We ran DFT-r2SCAN on the (10-10) facet of La₂Pd₆P₃ [P-62m] and found that its surface energy is 1.08 J/m².